When the [010] step on the (100) surface of nickel (Fm-3m, cubic) (1 ML high, unreconstructed) is calculated with r2SCAN+rVV10 on rescaled PBEsol geometries (remark: not checked against measurements; not resolved from the numerical error), the step interaction parameter A (E_int/L = A/w² for step length L and terrace width w) is 9 meV Å.